Simulation summary

With r²SCAN, we obtain for Ba4CaHf3O12 (space group Im-3m) a states at Fermi level with spin-orbit coupling of 0.54 per eV per atom.